r2SCAN+D3(BJ)-ATM run on monoclinic K2AuAgO4 (space group Pm), Hg_{Ag} center, 1 of 4 replaced (remark: doubtful: it relaxed to a cell whose proportions differ from the given one's by over 8%) finished: net spin magnetization integrated over the cell = 1 μB, largest single-site spin moment (m_max) = 0.238 μB
optPBE-vdW run on tetragonal MoFeRh14 (space group P4/mmm), V_{Rh}^{0} center (site 1 of 5), 32-atom supercell, elemental reference states (remark: doubtful: it includes the strain energy of another functional's geometry) finished: ΔEf = 1.6 eV
DFT (PBEsol) run on Pb4Se3Te (space group I4/mmm), neutral Pb-on-Se antisite (site 2 of 2), 40-atom cell, from the pure elements (remark: doubtful) finished: ΔEf = 2.4 eV
DFT (r2SCAN) run on orthorhombic Cs2AgCl(001) slab (space group Cmcm), d_slab = 14.6 Å finished: calculated E_gap = 0.2 eV
DFT (r2SCAN) run on tetragonal Ba3Mg4La(110) slab (space group P4/mmm), d_slab = 11.7 Å finished: γ_surf = 0.5 J/m^2
DFT (r2SCAN) run on Ta5Ga3 (space group I4/mcm) finished: average volume per atom = 17 Å^3/atom
hybrid DFT (HSE06) run on triclinic BiAs2S4 (space group P1) finished: calculated maximum gap around the Fermi energy = 1.962 eV, calculated occupied-unoccupied gap = 1.962 eV
DFT (r2SCAN) run on tetragonal zirconium monosulfide (space group P4/nmm), Na_{Zr} center, 1 of 16 replaced finished: lattice parameter a = 3.622 Å, c = 5.528 Å, mean distance between the dopant and its 6 nearest neighbours = 2.667 Å, volume change per atom = 0.754 %
DFT (r2SCAN) run on trigonal ScCuSe2(11-20) slab (space group P3m1), d_slab = 15.5 Å finished: calculated E_gap = 1.1 eV
HSE12s run on trigonal CoPtCu4(10-10) slab (space group P-3m1), d_slab = 9.0 Å finished: calculated E_gap = 0.0 eV
mBEEF run on monoclinic BiSbAs2 (space group Pm), Sn_{As} center (next to 2 Bi and 4 Sb), 1 of 16 replaced (remark: doubtful: it includes the strain energy of another functional's geometry) finished: ΔE_sub = 0.2 eV
rev-vdW-DF2 run on tetragonal Ta2Se (space group P4/nmm), Sb_{Ta} center (13-fold site), 25% Sb-doped (remark: doubtful: the average over energy may be far from the value at the Fermi level itself, and can even change the other way) finished: near-Fermi-level density of states (DOS, window half-width ≈ 0.4 eV) = 0.572 states/eV per atom
DFT (LDA) run on Zr2Pd4ZnAl (space group P-3m1), (10-10) surface, 7.4 Å film finished: near-Fermi-level density of states (DOS, window half-width ≈ 0.2 eV) = 0.612 states/eV per atom
DFT (r2SCAN) run on CrMnIrSi (space group F-43m), (110) surface, 4.1 Å film (remark: doubtful: it includes the strain energy of another functional's geometry) finished: γ_surf = 1.9 J/m^2
DFT (PBEsol) run on Ta2InSe2S2 (space group Imm2) finished: near-Fermi-level density of states (DOS, window half-width ≈ 0.2 eV) = 0.384 states/eV per atom, Hill-averaged shear modulus GH = 30.80 GPa, E_Hill = 76.76 GPa, ν_VRH = 0.246, polycrystalline longitudinal sound velocity = 3.496 km s⁻¹, vt (polycrystal) = 2.028 km s⁻¹
optPBE-vdW run on D019 WCo3 (space group P63/mmc), Si substituting for Co, 1 in 18 finished: near-Fermi-level density of states (DOS, window half-width ≈ 0.4 eV) = 0.900 states/eV per atom, net spin magnetization integrated over the cell = 0.000 μB, largest single-site spin moment (m_max) = 0.001 μB
r2SCAN+SOC run on hexagonal TaNb2CN2 (space group P-6m2), W_{Nb} center (next to 3 C and 3 N), 1 of 16 replaced (remark: doubtful: it includes the strain energy of another functional's geometry) finished: ΔE_sub = 1.5 eV
HSE12 run on Sn2PtS6, V_{S}^{0} center (next to 1 Pt and 2 Sn) in a sheet, 27-atom simulation cell finished: calculated maximum gap around the Fermi energy = 2.065 eV, calculated occupied-unoccupied gap = 2.065 eV
PBEsol+SOC run on tetragonal YFe4As2 (space group P42/mnm) finished: magnetic moment = 0.3 μB/atom
optB88-vdW run on CuAl2-type dichromium boride, C_{B} center, 1 of 8 replaced (remark: doubtful: it includes the strain energy of another functional's geometry) finished: ΔE_sub = 0.9 eV
DFT (PBEsol) run on tetragonal BaCaPt(100) slab (space group P4/nmm), d_slab = 11.8 Å finished: near-Fermi-level density of states (DOS, window half-width ≈ 0.2 eV) = 0.523 states/eV per atom
PBEsol+DMFT run on orthorhombic NbWTi2O8 (space group Pmmm) finished: largest persistent d-electron local moment in the paramagnet = 0.114 μB, maximum short-time (τ = 0) d-shell moment = 1.405 μB
DFT (r2SCAN) run on rhombohedral Hf2WAl3 (space group R-3m) finished: average volume per atom = 17 Å^3/atom
hybrid DFT (HSE06) run on Nb2AlC MAX phase (space group P63/mmc), La substituting for Nb, 1 in 16 finished: ΔE_sub = 3.3 eV